First-principles data

compound; space group; case; theory; result; measured
matlockite-type SrFCl; -; strontium-site lanthanum, substituted fraction x = 1/8; PBE; "a-axis length 4.131 Å; c lattice constant 7.121 Å; ⟨d⟩ from the doped site to its 4 NNs 2.536 Å; relative variation of the volume per atom -0.691 %"; -
L10 NiFe; P4/mmm; (110) surface, 8.7 Å film; WC; net magnetization 1.68 Bohr magnetons per atom; -
GaBP2 (11-20) surface; P3m1, trigonal; t_film = 5.2 Å; PBEsol; conduction band minimum below the vacuum level 5.31 eV; -
SiGe (0001) surface; R-3m, rhombohedral; 12.8 Å thick hydrogen-passivated film; HSE06@PBE; computed bandgap 1.58 eV; Si0.5Ge0.5 (alloy, amorphous): optical gap = 1.43 eV (film, hydrogenated a-Si,Ge:H, about 50 at.% Ge, magnetron sputtered, Tauc plot)
WMo2C3; P-6m2, hexagonal; neutral missing molybdenum atom, 24 atoms per supercell, pure elements as reference; PET-OMat-S (machine-learned potential); formation energy E_f 5.96 eV; -
rock-salt hafnium monocarbide (001) surface; -; t_film = 18.6 Å; PBE+SOC; computed bandgap 0.00 eV; -
Si3Ge2Sn (100) surface; Imm2, orthorhombic; 4.0 Å thick hydrogen-passivated film; LDA; ionisation energy 4.83 eV; -
MgCd4STe4; Cm, monoclinic; -; PBEsol; "computed width of the largest electronic gap close to E_F 0.729 eV; computed HOMO-LUMO energy gap ΔE_HL 0.729 eV"; -
In5As4Sb (100) surface; I-4m2, tetragonal; t_film = 6.6 Å; PBEsol; ionisation energy 4.71 eV; -
InGaS2; Pmn21; (100) surface, 5.7 Å film; PBEsol; ionisation energy 5.61 eV; -
GeSi3; C2/m, monoclinic; -; HSE06@PBE; computed lowest direct bandgap 1.493 eV; -
CoPdNi; -; film, in (11-20) orientation,, approximately 8 Å thick, with Fe on the outermost Pd sites; r2SCAN; workfunction 4.04 eV; -